Computed values

| Compound | Space group | Case | Functional | Result |
|---|---|---|---|---|
| argutite (GeO₂) | - | sheared by +4.5% between the [100] and [001] axes | DFT (LDA) | energy difference ΔE with respect to the unstrained lattice 8.270 meV per atom; shear stress τ 6.226 GPa |
| NaInF₄ | R3̄m | - | revPBE | theoretical minimum vertical band gap 4.325 eV |